{"compound": "NO on acac-precovered Mo(110) (2.3 acac/nm²)", "system": "1.75 nm² cell, acac: acetylacetonate", "method": "RPBE//rev-vdW-DF2", "remark": "the same calculation in rev-vdW-DF2 missed its lab check on clean surfaces; the layer has a lower arrangement that the search missed", "adsorption energy (negative if bound) [eV]": -2.57}